First-principles data

Q: What does RPBE//rev-vdW-DF2 give for AlH3Cl* → AlH2Cl* + H* on the Al-terminated NiAl(100) surface (remark: this method puts whole depositions too far uphill)?
A: The reaction energy (each species adsorbed separately) is -0.02 eV.

Q: What does r2SCAN with HSE06 band edges give for vanadium at the cadmium position in cubic CdS (space group F-43m) (remark: less sure for a partly filled d or f shell; this method missed its lab check)?
A: The transition level above valence band (+1/0) is 1.93 eV and the transition level below conduction band (+1/0) is 0.18 eV.

Q: What does transition-state theory on RPBE with r2SCAN+rVV10's prefactor give for a single Ag atom adsorbed on Au(111) (remark: the same calculation in r2SCAN+rVV10 missed its lab check on barriers; only a scale, as the barrier is under 3 kT)?
A: The rate per path of hopping in the easiest direction (25 °C) is 8.9e+10 s⁻¹, the rate per path of hopping in the easiest direction (100 °C) is 1.6e+11 s⁻¹, the rate per path of hopping in the easiest direction (250 °C) is 3.1e+11 s⁻¹ and the rate per path of hopping in the easiest direction (400 °C) is 4.4e+11 s⁻¹.

Task: estimate the HSE06 result for interstitial-type O defect near the boundary of non-crystalline Al2O3 on non-crystalline InGaZn4O7 (amorphous Al2O3 layer, 5.1 Å away from interface 1, bonded to 3 aluminum atom(s) when the charge is 0 and 3 when it is -2) (remark: one site in one model; the defect moves or rebonds away from this site; this method missed its lab check).
Answer: isotropic O-17 hyperfine coupling of the atom with the most spin (charge state -1) -36.8 MHz

Q: What does r2SCAN+rVV10 give for the reaction HBr(g) → Br(surface) + 1/2 H2(g) on Br-covered Ir(100) at a coverage of 6.8 Br atoms/nm², starting from the clean surface (surface area of 1.18 nm² per cell) (remark: this method missed its lab check)?
A: The mean reaction energy (from zero up to this coverage) is -1.70 eV.

Task: estimate the PBE0-D3(BJ) on r2SCAN+rVV10 geometries result for the reaction As-Se + HCl → As-Cl + H-Se of one molecule with one As-Se bond in As2Se3 (amorphous) (one site selected for a low-lying transition state and product, d(As–Se) = 2.43 Å, ∠As–Se–As = 88°, attacked As with 3 Se neighbors, leaving Se with 2 As) (remark: a learned potential made the glass).
Answer: theoretical gap of the cell at Γ (before the molecule comes) 2.62 eV, theoretical gap of the cell at Γ (with the molecule beside it, before it reacts) 2.56 eV and theoretical gap of the cell at Γ (in the product) 2.60 eV

Task: estimate the HSE06 result for vanadium (V, which isn't a vacancy) on Si's site in β-Si3N4 (space group P63/m) (charge -1, spin 1, about Cs symmetry, nucleus: Si with 4 N at 1.67 to 1.75 Å, 2.96 Å from the atom with the most spin, mean of 2 alike).
Answer: net spin on the atom (in its Voronoi cell) 0.008 electrons, net s spin on the atom (in its PAW sphere) 0.002 electrons, net p spin on the atom (in its PAW sphere) 0.004 electrons and net d spin on the atom (in its PAW sphere) 0.001 electrons

Q: What does HSE06 on r2SCAN+rVV10 geometries give for polar orthorhombic (Pca21) HfO2 with Ce on 12.5% of the cation sites ((111) film at +2% biaxial strain, one quasi-random Hf28Ce4O64 cell, uniform polarization reversal with the polar and spacer layers swapping roles) (remark: another path to the same state is lower)?
A: The theoretical band gap (at the transition state) is 4.02 eV.

Q: What does r2SCAN + SOC + Boltzmann transport give for LiRh3 (space group Imm2) (remark: the same calculation in r2SCAN missed its lab check)?
A: The phonon-limited resistivity at 373 K (along a) is 9.84 μΩ cm, the phonon-limited resistivity at 373 K (along b) is 25.3 μΩ cm, the phonon-limited resistivity at 373 K (along c) is 16.2 μΩ cm and the phonon-limited resistivity at 373 K (averaged over directions) is 14.8 μΩ cm.

Task: estimate the r2SCAN on r2SCAN+rVV10 geometries result for a Ge atom (bonded to 4 Cl, and to Si of the surface) of intact adsorbed GeCl4 on NiSi(010) (clean surface, Pnma indexing, b = shortest axis) (adsorbate coverage of 0.89 per nm²) (remark: the thin slab distorts; the surface is metastable, as it has a lower form; partly dissociated, with a bond stretched by over 18%; at best metastable, as a reacted form is lower).
Answer: Bader charge of Ge (ground state) 1.10 e, Bader charge of Ge (with the core hole, counting its charge) 1.00 e and adsorbate's gain of Bader electrons with the core hole (which overstates the charge transfer) 0.93

Task: estimate the r2SCAN on PBEsol geometries result for Rh randomly substituted for Cu in tetragonal CuAl2 (space group I4/mcm) (concentration 9% on the copper sublattice, 2.9 per 100 sites overall).
Answer: density of states at the Fermi level 0.33 states/(eV atom)

Q: What does PBEsol ΔSCF on r2SCAN+rVV10 geometries give for a C atom (bonded to 3 H and N; one of 4 alike) of intact adsorbed SiH2(NMe2)2 on Al2O3(0001) (α phase, clean surface) (adsorbate coverage of 0.73 per nm²) (remark: its lab check passed, but had no case like this; partly dissociated, with a bond stretched by over 18%; a bond of the surface opens)?
A: The core-level C 1s binding energy (from the vacuum level of the adsorbate-free surface, calibrated to one measured line) is 290.71 eV.